Crystal  Symmetry  Case  Functional  Remark  Result
rhombohedral Au2InSb(11-20)  R-3m  10.4 Å slab  PBEsol+D3(BJ)  doubtful: the cell's symmetry or starting geometry may have kept it from a lower structure  density of states within about 0.2 eV of the Fermi energy 0.536 states/eV per atom
tetragonal barium zirconate  I4/mcm  Te_Zr, 1 out of 8  GGA-PBEsol  -  lattice parameter a 5.911 Å; unit-cell parameter c 8.420 Å; average distance from the dopant site to its 6 nearest neighbors 2.160 Å; ΔV_atom/V_atom 0.945 %
monoclinic ZnMnF4(010)  P21/c  4.8 Å slab  SOGGA  not the ground state  IP 5.92 eV
HfZrCSb  P-3m1  (11-20) surface, 8.5 Å film  BEEF-vdW  -  electron work function 4.15 eV
orthorhombic iron tetrachloride  Cmmm  -  rVV10  -  calculated widest DOS gap near the Fermi level EF 0.483 eV; calculated energy of the lowest unoccupied state relative to the highest occupied state 0.483 eV
tetragonal Pt4MoW  P4/mmm  -  r²SCAN  -  enthalpy of formation -0.33 eV per atom
defect stannite zinc gallium selenide  -  neutral Va_Ga, supercell size: 35 atoms, reference: pure elements  HSE06  doubtful: it includes the strain energy of another functional's geometry  E_form 4.94 eV
rhombohedral Al3Ga4Sb7  R3  Ge_Ga (site 2 of 2), 1 out of 8  r²SCAN  -  lattice parameter a 11.55 Å; unit-cell parameter c 10.68 Å; average distance from the dopant site to its 4 nearest neighbors 2.725 Å; ΔV_atom/V_atom 0.977 %
Ti2Nb2CN3  P4/mmm  -  optB88-vdW  -  density of states within about 0.4 eV of the Fermi energy 0.449 states/eV per atom
monoclinic TaHf2S5Te  Cm  two-dimensional structure, 2-layer stack  LDA  doubtful  electron work function 5.09 eV
cubic CrSc2H6(111)  Fm-3m  3.7 Å slab  PBEsol+DMFT  -  calculated VBM–CBM gap 0.60 eV
InB3N4  P3m1  neutral N vacancy (site 1 of 4), 32-atom cell  r²SCAN  -  average nearest-neighbor outward relaxation at the defect site 0.424 Å; max. displacement of host atoms 0.424 Å
orthorhombic InGd3O6  Cmc21  neutral In_Gd (site 1 of 2), supercell size: 40 atoms, reference: pure elements  PET-OMat-S (machine-learned potential)  -  E_form 5.65 eV
tetragonal Mn4CrNb5  P4/mmm  -  r²SCAN+rVV10  -  calculated VBM–CBM gap 0.00 eV
triclinic Al4Ag5CuCo4  P-1  -  GGA-PBEsol  -  calculated VBM–CBM gap 0.00 eV
trigonal Pt2RhMg3(10-10)  P-3m1  7.6 Å slab  HSE06  doubtful: it includes the strain energy of another functional's geometry  specific surface energy 1.85 J/m^2
tetragonal La4Ba2As3N2  I4/mmm  neutral Va_La, supercell size: 33 atoms, reference: pure elements  r²SCAN  -  E_form 1.89 eV
monoclinic TiZr2Se3Te3  Cm  two-dimensional structure, layer count 1  r²SCAN+D3(BJ)  -  avg. NN distance rNN 2.691 Å; geometric thickness (center to center of the outermost atoms) 3.643 Å; lattice parameter a 3.815 Å; lattice constant b 19.87 Å
tetragonal Pd5HfSc4(101)  P4/mmm  12.8 Å slab  HSE06  -  density of states within about 0.2 eV of the Fermi energy 0.501 states/eV per atom
ZrNi2Si2  I4/mmm  -  optPBE-vdW  -  density of states within about 0.4 eV of the Fermi energy 0.622 states/eV per atom
Ca2Pd4SnGe3  P-4m2  Si substituting for Ge (4-fold site), 1 in 12  GGA-PBEsol  -  density of states within about 0.4 eV of the Fermi energy 0.487 states/eV per atom
rhombohedral SrLi4As2(11-20)  R-3m  4.4 Å slab  mBEEF  -  conduction band minimum below the vacuum level 2.19 eV
CuAuLa2  -  (110)-oriented film, slab thickness of about 8 Å, indexed in the ordered cell, Au atoms nearest the surface replaced with Ag  GGA-PBEsol  -  electron work function 3.04 eV
orthorhombic NiCo3SiGe(100)  Pmn21  3.7 Å slab  SOGGA  doubtful: it includes the strain energy of another functional's geometry  specific surface energy 2.38 J/m^2
trigonal GeGaSbSe  P3m1  -  HSE06+D3  -  V/N 28.7 A^3/atom
orthorhombic Zn3CuAg2(010)  Cmmm  12.6 Å slab  GGA-PBEsol  -  specific surface energy 1.27 J/m^2
triclinic Ir4La8Ba  P-1  neutral N_i, cell size N_atoms = 26  r²SCAN  -  density of states within about 0.4 eV of the Fermi energy 0.768 states/eV per atom
Au2Pt3  -  (0001)-oriented film, ~12 Å thick ({111} of the parent cubic lattice), outermost Pt replaced by Ni  r²SCAN  -  density of states within about 0.2 eV of the Fermi energy 0.801 states/eV per atom; degree of spin polarisation around EF -55.91 %; largest atomic spin magnetic moment 1.029 μ_B
monoclinic GaCrInF6  C2  neutral H_i, cell size N_atoms = 27  r²SCAN  -  net magnetic moment of the simulation cell (spin only) 11 μ_B; largest atomic spin magnetic moment 3.267 μ_B
orthorhombic RhTi3(001)  Cmcm  13.1 Å slab  GGA-PBEsol  -  specific surface energy 2.23 J/m^2
Sb2SSeTe  -  Ge_Sb (site 4 of 6) in a sheet, 1 out of 18  r²SCAN+SOC  doubtful: it includes the strain energy of another functional's geometry  substitution energy 0.18 eV
monoclinic Ga2Sr3As4  C2/c  neutral Va_As (site 2 of 2), supercell size: 36 atoms, reference: pure elements  PET-OMat-S (machine-learned potential)  -  E_form 2.04 eV